DFT results

Task: estimate the RPBE on r²SCAN geometries result for interstitial Al in amorphous Pd80Si20 (initially placed in the largest voids and relaxed, averaged over sites) (remark: not checked against measurements; a learned potential made the glass).
Answer: E_sol vs. bulk Al -1.37 eV

Task: estimate the PBE0-D3(BJ)/SMD//B3LYP-D4 result for the aqueous reaction H11N7Si4 (SMILES N[Si]12N[SiH]3N[SiH](N[SiH](N3)N1)N2) + H3PO4 → H14N7O4PSi4 (SMILES N[SiH]1N[SiH]2N[SiH](N1)N[Si](N)(OP(=O)(O)O)N2) (solutes in molecular (undissociated) form, 1 M in pure water, implicit solvation only) (remark: checked against only a few measurements).
Answer: ΔG at 25 °C -139.0 kJ/mol

Task: estimate the HISS result for interstitial H near the interface of amorphous Al2O3 on amorphous In3GaZn2O8 (3.3 Å into the amorphous In3GaZn2O8 from interface 2, bonded to 1 O at charge +1, bonded to 1 In + 1 Zn at charge -1) (remark: one site in one model; one charge is only metastable; the glass itself may hold the carrier; the same calculation in HSE06 missed its lab check).
Answer: (+1/-1) charge transition level above the VBM of amorphous In3GaZn2O8 3.24 eV

Task: estimate the HSE06 on r²SCAN geometries result for 3C-SiC (F-43m) with Ge on 6.25% of the Si sites (3.0×10²¹ cm⁻³) (periodic array of neutral dopants, at the undoped r2SCAN lattice, no spin-orbit coupling) (remark: not checked against measurements).
Answer: CB group velocity divided by that of the pristine host, corrected for supercell folding and taken at the level one electron per impurity atom would reach 0.99, conduction-band unfolding weight at the nominal Fermi energy for one electron per impurity 99 %, fraction of conduction-band weight on germanium at the level one electron per dopant would fill to 5.4 % and replaced-atom character of the undoped conduction band at the energy corresponding to a filling of one electron per dopant 4.7 %

Task: estimate the r²SCAN result for cubic As1 Ga1 (space group F-43m, cubic) (relaxed [111] tensile loading at a fixed hydrostatic pressure of 8 GPa, with the pressurized crystal as the stress and strain reference).
Answer: length of the most stretched Ga–As bond at 12.5% tensile strain 2.581 Å, length of the most stretched Ga–As bond at 15% tensile strain 2.631 Å, length of the most stretched Ga–As bond at 17.5% tensile strain 2.703 Å, length of the most stretched Ga–As bond at 20% tensile strain 2.785 Å, length of the most stretched Ga–As bond at 21.4% tensile strain 2.829 Å and length of the most stretched Ga–As bond at 22.5% tensile strain 2.866 Å

Q: What does ωB97M-V/SMD//B3LYP-D4 give for the second intermediate in the aqueous cleavage of the Si-Si bond of SiHF-Si on an edge of a ten-atom cage cut from silicon and capped with H, as on a (100) face (a cluster model of silicon) by water (3 further explicit waters, in pure water, associative path; at this point: with the bond broken and a new group on the center)?
A: The intrinsic atomic orbital (IAO) charge on the Si center is 1.30 e, the IAO atomic charge on the departing Si atom is -0.38 e and the new-bond Si–O Wiberg index is 0.77.

Task: estimate the rev-vdW-DF2 result for atomic O on the Si-terminated tetragonal MoSi2(112) surface (lowest-energy site at a coverage of 1.2 O/nm²).
Answer: ν_min(O) (lowest of 3 modes, fixed host) 191 1/cm, O vibrational frequency (second highest of three modes, frozen lattice) 519 1/cm and highest of the three vibrational frequencies of O (host atoms fixed) 574 1/cm

Task: estimate the HSE06-D3//r²SCAN+rVV10 result for MeNH2 adsorbed on bare monoclinic ZrO2(-111) (molecularly adsorbed at 0.75 per nm²).
Answer: ΔE_ads (negative means binding) -1.51 eV

Q: What does r²SCAN+rVV10 give for the reaction Si-O + HBr → Si-Br + H-O of one molecule with one Si-O bond in organosilica glass (SiCOH) with equimolar CH3 and Si (model composition Si22C22O33H66) (at one 1.64 Å bond picked for a low transition state, with the attacked Si bonded to O at 1.61, O at 1.64, O at 1.64 and C at 1.84 Å, and the leaving O to 2 Si at an angle of 127° to the bond, at the transition state) (remark: the glass is a bond-switching model)?
A: The Si–O distance for the scissile bond (attacked to departing atom) is 2.07 Å, the Si–Br_mol distance at the attacked Si is 2.51 Å, the Br(molecule)–H(transferred) distance is 2.40 Å and the interatomic distance between the departing O and the migrating H is 0.98 Å.

Q: What does r²SCAN + Landauer transport give for the a fault with a vector of about [0.61 -0.59 0.55], which began as the antiphase boundary on (2 3 1) with displacement vector 1/2[1 -1 1] in CsCl-type RuAl (remark: this method missed its lab check on pure metals' clean boundaries; it slid to another displacement vector as it relaxed)?
A: The area-specific resistance is 1.45 fΩ m², the average electron reflection coefficient is 66.5 % and the Landauer conductance per unit area is 0.4587 ×10¹⁵ S/m².

Q: What does transition-state theory on optB88-vdW//r²SCAN+rVV10 give for the reaction Hf(NMe2)4 → C8H23HfN4* + H* (by C-H scission; Hf(NMe2)4 = tetrakis(dimethylamido)hafnium) at a full inhibitor layer of trimethoxy(phenyl)silane (bound by SiPh(OMe)3 → SiC9H13O3* + ½ H2; 1.3 per nm²) on clean W(110) surface (1.48 nm² supercell, gas pressure 10 Pa) (remark: not checked against measurements; with estimated vibrations)?
A: The Arrhenius parameter E_a for the rate constant from the adsorbed state at 250 °C is 0.82 eV, the log10 of the surface reaction rate constant relative to the adsorbed state, k in s⁻¹, T = 250 °C is 0.6 and the log10 of the reactive uptake coefficient at 250 °C is -7.0.

Task: estimate the r²SCAN result for H_i in a-In-Ga-Zn-O (In:Ga:Zn = 4:2:3) (sample-averaged value) (remark: a learned potential made the glass; not checked against measurements; the RPA puts such levels lower in energy).
Answer: depth of the (+1/-1) level below the conduction band edge with each charge state at its most stable site and only the hydride counted at -1 -1.11 eV

Q: What does rev-vdW-DF2//r²SCAN+rVV10 give for HfCl4 adsorbed on a full inhibitor layer of (dimethylamino)trimethylsilane (bound by SiMe3(NMe2) + H* → SiC3H9* + C2H7N; 2.5 per nm²), less one molecule per cell, on amorphous HfO2 with 6.7 OH per 100 Å² of surface (surface cell area 1.19 nm²) (remark: not checked against measurements; includes a rearrangement of the surface; one patch of a glass that a learned potential made)?
A: The non-dissociative adsorption energy (negative if bound) is -2.06 eV.

Task: estimate the LAK result for O-vacancy defect in a sandwich of W(110), amorphous HfO2 and W(110) (mixed Hf/W site (1 Hf, 3 W), 1.2 Å from the electrode's outermost plane at interface 1, 8.8×10¹³ cm⁻²) (remark: one site in one model).
Answer: defect-induced gain in Bader electrons of the electrode 1.06

Task: estimate the ωB97M-V/SMD//B3LYP-D4 with no outer waters result for the aqueous conversion of [Ba(C5H7O2)(H2O)7]⁺ (distorted tricapped trigonal prismatic, singlet, ligand bound by 2 carbonyl O) to [Ba(C5H7O2)(H2O)5]⁺ (capped octahedral, singlet, ligand bound by 2 carbonyl O) (balanced by liquid water; ligand, in any protonation state: acetylacetonate) (remark: not checked against measurements).
Answer: ΔG° at 25 °C -1.7 kJ/mol

Task: estimate the r²SCAN with HSE06 band edges result for the point defect Nb_Ti in rutile (TiO2) (chemical potentials referenced to the elemental phases) (remark: not checked against measurements).
Answer: E_form (E_F at midgap) 0.21 eV and thermodynamically stable charge state at E_F = E_VBM + E_g/2 1 e

When V2N (P-31m) is measured, a = 4.917, c = 4.568 Å (β).
Q: What does r²SCAN give for V2N (space group P-31m)?
A: The a-axis length is 4.882 Å and the lattice parameter c is 4.520 Å.

Q: What does HSE give for an O atom (bonded to 2 Hf at 1.96 to 2.14 Å, 1 Ga at 2.30 Å and 1 In at 2.44 Å; 0.3 Å into the amorphous InGa3Zn2O8 from the interface) in a stack of amorphous HfO2 on amorphous InGa3Zn2O8 (remark: one small model of the interface)?
A: The ground-state IAO charge of O is -0.76 e.

Task: estimate the LC-ωPBE-D3(BJ)/SMD//B3LYP-D4 with no outer waters result for the aqueous conversion of [Co(OH)(H2O)5]⁺ (octahedral, quartet) to [Co(OH)(H2O)3]⁺ (tetrahedral, quartet) (any H2O consumed or released counted as liquid water) (remark: not checked against measurements).
Answer: ΔG° at 25 °C 3.5 kJ/mol

Q: What does r²SCAN+rVV10//rev-vdW-DF2 give for the transfer of one CH3CH(CH2)CH3 ligand from adsorbed Al(CH3CH(CH2)CH3)(CH3) to the Al-terminated γ-TiAl(110) surface to leave adsorbed Al(CH3) (remark: the same calculation in rev-vdW-DF2 missed its lab check; no saddle, as the path falls straight to the products; the slab's lower magnetic state isn't used)?
A: The forward barrier on the proposed reaction coordinate, measured from the adsorbed reactant is 0.07 eV.

Task: estimate the DFT-LDA result for antipolar Pbca-HfO2 with 6.25% of the host cations replaced by aluminum and 1.56% of the oxygen sites left vacant to compensate (on a (111) polar-phase template at 0% epitaxial strain, in its own energetically favored orientation, one Hf30Al2O63 quasirandom configuration) (remark: not checked against measurements).
Answer: theoretical band gap (counting any defect levels) 3.7 eV

Task: estimate the B2GP-PLYP-D3(BJ)//ωB97X-D3(BJ) result for the gas-phase dissociative ionization e⁻ + VO(OMe)3 → V(OMe)3 + O⁺ + 2 e⁻ (remark: not checked against measurements).
Answer: 0 K thermochemical limit for the reaction 20.62 eV

Q: What does ωB97X-D3(BJ) give for gaseous W(NHSiH2NHSiH2F)F5?
A: The μ_tot is 2.56 D.

Task: estimate the r²SCAN result for slip by 1/3[1-100] on (0001) in SiC (space group P63mc) (6H polytype, in the glide set, under 3% tensile strain along the plane's normal, counting the work against that constant stress).
Answer: modulus of the Burgers vector for this slip 1.777 Å